DFT results

When the reaction [C4H9S]* + Ru(EtCp)2 → EtCp* + [C4H9S]Ru(EtCp) (Ru(EtCp)2 = bis(ethylcyclopentadienyl)ruthenium) at a full inhibitor layer of butanethiol (bound by BuSH → C4H9S* + ½ H2; 6.5 per nm²) on pristine NiAl(110) (0.92 nm² cell, gas at 10 Pa) is calculated with transition-state theory on optB88-vdW//r²SCAN+rVV10 (remark: not checked against measurements; a surface atom is drawn up, over an unknown barrier; an inhibitor lifts off the surface, over an unknown barrier; crowded by its periodic images; from a constrained structure, not a true saddle; with estimated vibrations), the log10 of the rate constant from the adsorbed state in s⁻¹ at 250 °C is -27.7. When the reaction Ru(dmbd)(CO)3 → RuC9H10O3* (in which the surface's O-H bond parts; Ru(dmbd)(CO)3 = tricarbonyl(2,3-dimethylbutadiene)ruthenium) on hydroxylated monoclinic HfO2(-111), with 2.3 terminal OH and 2.3 bridging OH per nm² (1.31 nm² cell, gas at 10 Pa) is calculated with transition-state theory on ωB97M-V//r²SCAN+rVV10 (remark: r2SCAN+rVV10 missed its lab check on sticking probabilities; the product can fall back, so it assumes a further step that takes 1 s), the log10 of the net rate per site in s⁻¹ at 150 °C, for this reaction in the absence of competing ones is -6.4, the log10 of the net rate per site in s⁻¹ at 250 °C, for this reaction in the absence of competing ones is -8.3, the log10 of the net rate per site in s⁻¹ at 350 °C, for this reaction in the absence of competing ones is -9.6 and the log10 of the net rate per site in s⁻¹ at 450 °C, for this reaction in the absence of competing ones is -10.5. When MoCl5 adsorbed on a full inhibitor layer of aniline (bound by aniline → C6H6N* + ½ H2; 3.9 per nm²), less one molecule per cell, on clean copper (100) surface (1.01 nm² cell) is calculated with r²SCAN+rVV10 (remark: not checked against measurements; the inhibitors move aside, over an unknown barrier), the ΔE$_{ads}$ for the molecularly adsorbed state (negative = stable) is -3.80 eV. When the reaction Hf(NMe2)4 → C8H23HfN4* + H* (by C-H scission; Hf(NMe2)4 = tetrakis(dimethylamido)hafnium) at a full inhibitor layer of (3-aminopropyl)triethoxysilane (bound by APTES → SiC7H18NO2* + C2H5O*; 1.3 per nm²) on clean tungsten (110) surface (1.48 nm² cell) is calculated with rev-vdW-DF2//r²SCAN+rVV10 (remark: not checked against measurements; its electronic state is in doubt; the reference layer relaxed to a lower form), the energy barrier with respect to the adsorbed state is 1.94 eV. We ran transition-state theory on rev-vdW-DF2//r²SCAN+rVV10 on the reaction O-H* + LaCp3 → O-La(C5H5)2* + CpH (LaCp3 = tris(cyclopentadienyl)lanthanum) at a full inhibitor layer of (dimethylamino)trimethylsilane (bound by SiMe3(NMe2) + H* → SiC3H9* + C2H7N; 2.8 per nm²), less one molecule per cell, on amorphous SiO$_{2}$ surface with an OH density of 4.1 nm⁻² (1.45 nm² cell, gas at 10 Pa) (remark: not checked against measurements; one patch of a glass that a learned potential made; the slab has a lower form; with estimated vibrations) and found that its log10 of the net rate per site in s⁻¹ at 150 °C, for this reaction in the absence of competing ones is -0.3, its log10 of the net rate per site in s⁻¹ at 250 °C, for this reaction in the absence of competing ones is -0.7 and its log10 of the net rate per site in s⁻¹ at 350 °C, for this reaction in the absence of competing ones is -0.9. When H2O adsorbed on a full inhibitor layer of acetylacetone (enol) (bound by Hacac + OH* → C5H7O2* + H2O; 3.6 per nm²) on amorphous Al$_{2}$O$_{3}$ surface with an OH density of 7.2 nm⁻² (1.11 nm² cell, gas at 10 Pa) is calculated with transition-state theory on r²SCAN+rVV10 (remark: this method missed its lab check on layers' densities and losses; one patch of a glass that a learned potential made; the slab has a lower form), the base-10 logarithm of the equilibrium fractional coverage of the intact adsorbate at 250 °C, without reactions is -3.9. We ran transition-state theory on r²SCAN+rVV10 on the reaction MoCl5 → MoCl4* + Cl* at a full inhibitor layer of octylphosphonic acid (bound by OctPO3H2 → PC8H18O3* + ½ H2; 5.0 per nm²), less one molecule per cell, on bare TiN(100) (1.78 nm² cell, gas at 10 Pa) (remark: not checked against measurements; a product has no bond to the surface, and might desorb; an unconfirmed saddle; each molecule is taken to wait as the bound ion; with estimated vibrations) and found that its lg(k$_{rev}$/s⁻¹), T = 400 °C is 6.4. We ran transition-state theory on HSE06-D3(BJ)//r²SCAN+rVV10 on the reaction [C4H9S]* + MoCl5 → Cl* + [C4H9S]MoCl4 at a full inhibitor layer of butanethiol (bound by BuSH + OH* → C4H9S* + H2O; 5.8 per nm²) on hydroxylated hexagonal La$_{2}$O$_{3}$(0001) slab with a surface OH concentration of 10.0 nm⁻² (1.20 nm² cell, gas at 10 Pa) (remark: not checked against measurements; a higher saddle may lie on the way; an unconfirmed saddle; its electronic state is in doubt; other bonds change too; the slab has a lower form; the surface has many forms, and lower ones may exist; with estimated vibrations) and found that its lg(k$_{rev}$/s⁻¹), T = 400 °C is -12.9. When the reaction N-H* + Si(nPr)(OMe)3 → N-Si(nPr)(OMe)2* + MeOH (Si(nPr)(OMe)3 = trimethoxy(propyl)silane) on AlN(0001), with NH2 on three in four of the top Al atoms and NH3 on the rest (1.00 nm² cell) is calculated with r²SCAN+rVV10 (remark: this method missed its lab check on barriers; a higher saddle may lie on the way; an unconfirmed saddle; the polar slab has an unscreened field), the energy barrier with respect to the adsorbed state is 2.04 eV and the E$_{TS}$ relative to the separated reactants is 1.21 eV. When the reaction C4H10O3P* + H2 → BuPO3H2 + H* at a full inhibitor layer of butylphosphonic acid (bound by BuPO3H2 → PC4H10O3* + ½ H2; 5.4 per nm²) on clean cobalt (0001) surface (1.47 nm² cell, gas at 10 Pa) is calculated with transition-state theory on r²SCAN+rVV10 (remark: this method missed its lab check on layers' densities and losses), the lg(k$_{rev}$/s⁻¹), T = 250 °C is 8.1, the Arrhenius activation energy of the gaseous product's desorption step, 250 °C is 1.20 eV, the log10(A$_{des}$ / s⁻¹) for the gaseous product at 250 °C is 21.8, the base-10 logarithm of the product desorption rate constant in s⁻¹ at 250 °C is 10.2 and the log10 of the reactive sticking coefficient at 250 °C is -10.8. When the reaction MoCl5 → MoCl3* + Cl* + Cl* (in which further bonds part too) on pristine tetragonal W$_{2}$N(001) adopting the β-Mo$_{2}$N structure (1.46 nm² cell, gas at 10 Pa) is calculated with transition-state theory on r²SCAN+rVV10 (remark: this method missed its lab check on sticking probabilities; other bonds change too; the slab has a lower form), the lg(k$_{rev}$/s⁻¹), T = 250 °C is 6.1. When the reaction MoO2(acac)* + H2 → MoHO(OH)(acac)* on amorphous Si3N4 with 4.3 NH2 and 4.3 NH per nm², carrying the product of N-H* + MoO2(acac)2 → N-MoO2(acac)* + Hacac (2.33 nm² cell) is calculated with rev-vdW-DF2//r²SCAN+rVV10 (remark: not checked against measurements; its edge-sharing tetrahedra may be unusually reactive; one patch of a glass that a learned potential made; the precursor's own reaction is doubtful; the reference surface relaxed to a lower form; the slab has a lower form), the energy barrier with respect to the adsorbed state is 1.44 eV, the E$_{TS}$ relative to the separated reactants is 1.38 eV and the reaction energy with the products still adsorbed, referenced to the separated reactants is 0.51 eV. When HfCl4 adsorbed on a full inhibitor layer of (dimethylamino)trimethylsilane (bound by SiMe3(NMe2) → SiC5H14N* + ½ H2; 2.2 per nm²) on clean ruthenium (10$\bar{1}$0) surface (0.92 nm² cell, gas at 10 Pa) is calculated with transition-state theory on r²SCAN+rVV10 (remark: not checked against measurements; it binds more strongly between the inhibitors; r2SCAN+rVV10's magnetism here may be an artefact; with estimated vibrations), the base-10 logarithm of the equilibrium fractional coverage of the intact adsorbate at 250 °C, without reactions is -5.3. We ran rev-vdW-DF2//r²SCAN+rVV10 on the reaction SiMe3(NMe2) → C5H14NSi* + H* (by C-H scission, on the surface's metal atoms; SiMe3(NMe2) = (dimethylamino)trimethylsilane) on bare β-Mo2N(001) (1.44 nm² cell) (remark: not checked against measurements; its electronic state is in doubt; r2SCAN+rVV10's magnetism here may be an artefact; the slab has a lower form) and found that its reaction energy with the products still adsorbed, referenced to the separated reactants is -1.79 eV. When the initial uptake of HfCl4 with no inhibitor on bare RuO$_{2}$(110) vs. amorphous SiO$_{2}$ (4.1 OH nm⁻²) (precursor at 10 Pa) is calculated with transition-state theory on optB88-vdW//r²SCAN+rVV10 (no better than guessing on published processes) (remark: r2SCAN+rVV10 missed its lab check on sticking probabilities; first steps on ideal surfaces, not a film's selectivity; one patch of a glass that a learned potential made; the slab has a lower form; this approach missed its lab check on selectivity; uptake on RuO2(110) may be too high), the decimal log of the ratio of uptake rates on RuO$_{2}$(110) and on SiO$_{2}$ at 150 °C is 0.0, the decimal log of the ratio of uptake rates on RuO$_{2}$(110) and on SiO$_{2}$ at 250 °C is 0.0 and the decimal log of the ratio of uptake rates on RuO$_{2}$(110) and on SiO$_{2}$ at 350 °C is 0.1. We ran transition-state theory on HSE06-D3(BJ)//r²SCAN+rVV10 on the reaction Mo(cht)(CO)3 → C10H7MoO3* + H* (by C-H scission, and then H2O leaves to the gas, taking the surface's OH with it; Mo(cht)(CO)3 = tricarbonyl(cycloheptatriene)molybdenum) on wurtzite-type CoO(0001) surface with a bridging OH coverage of 5.7 nm⁻² (model of the native oxide of Co) (1.40 nm² cell, gas at 10 Pa) (remark: r2SCAN+rVV10 missed its lab check on sticking probabilities; a lower path may exist) and found that its lg(k$_{rev}$/s⁻¹), T = 250 °C is 7.7 and its log10 of the reactive sticking coefficient at 250 °C is -8.0.